Calculated properties

According to SevenNet-0 (machine-learned potential), NbTaAl2 (Cmmm) has a G_H of 35.54 GPa, an aggregate Young's modulus Y (VRH) of 100.3 GPa, a Poisson's ratio ν_H in the Hill approximation of 0.412, a v_L (polycrystal) of 5.388 km/s, a S-wave velocity of the polycrystalline material of 2.089 km/s and an elastic Debye temperature θ_D of 275.8 K.

According to GGA-PBEsol, PbGe2 (I41/amd, tetragonal) has a formation energy of 0.23 eV atom⁻¹.

At the SCAN+rVV10 level, Ba4MgSn (P4/mmm, tetragonal) shows a V/N of 47.3 A^3/atom.

According to PET-MAD-S 1.6 (machine-learned potential), ScZrSi2Bi2 (P4mm) has a G_H of 50.28 GPa, an aggregate Young's modulus Y (VRH) of 124.7 GPa, an elastic stiffness constant C11 of 132.0 GPa, an elastic stiffness constant C12 of 63.03 GPa, an elastic stiffness constant C13 of 55.28 GPa and an elastic stiffness constant C33 of 112.1 GPa.

At the PET-MAD-S 1.6+D3(BJ) (machine-learned potential) level, CdZn2S3 (Imm2) shows a direction-averaged lattice contribution to the thermal conductivity at room temperature of 11.37 W m-1 K-1 and a direction-averaged lattice contribution to the thermal conductivity at room temperature with every element isotopically pure of 12.05 W m-1 K-1.

At the GGA-PBEsol level, Al4NP2As (P-4m2) shows a V/N of 17.8 A^3/atom.

At the MACE-MPA-0 (machine-learned potential) level, W3Fe5 (P4/mmm, tetragonal) shows a V/N of 13.0 A^3/atom.

At the HSE level, HfTiNbIn (P4mm, tetragonal) shows a mean density of states in a window of roughly ±0.2 eV centred on E_F of 0.654 states/eV per atom, an average Fermi velocity of 4.506 10⁵ m/s, a G_H of 55.11 GPa, an aggregate Young's modulus Y (VRH) of 142.9 GPa, an elastic stiffness constant C11 of 167.1 GPa and an elastic stiffness constant C12 of 103.2 GPa.

According to DFT-LDA, ScSi (scandium monosilicide) (Pnma, orthorhombic) has a mean density of states in a window of roughly ±0.2 eV centred on E_F of 0.492 states/eV per atom.

At the GGA-PBEsol level, InGaPAs (P3m1) (+0.8% biaxial strain in the (10-10) plane) shows a V/N of 24.3 A^3/atom.

According to r²SCAN, C40 vanadium disilicide (P6422, hexagonal) has an ab-plane electron-phonon resistivity at room temperature of 68.63 μΩ-cm, a ρ_c (phonon-limited, 300 K) of 32.90 μΩ-cm, an electron-phonon interaction constant lambda of 0.404 and a conduction-electron mean free path at room temperature of 4.328 nm. In experiments on it, the resistivity is 59.6 μΩ cm (CrSi2 type, single crystal, in the basal plane, 298 K) and the resistivity is 34.1 μΩ cm (CrSi2 type, single crystal, along c, 298 K).

According to PET-OMAD-S (machine-learned potential), Mg2Cd4SeS3Te2 (P1, triclinic) has a G_H of 14.69 GPa, an aggregate Young's modulus Y (VRH) of 40.09 GPa, a highest phonon frequency at q = 0 for the cell used in the calculation of 335.4 cm^-1, an energy relative to the composition-weighted average of MgCd2S2Te and MgCd2Se2Te in their Imm2 forms of 1.142 meV per atom, a Poisson's ratio ν_H in the Hill approximation of 0.365 and a v_L (polycrystal) of 3.847 km/s.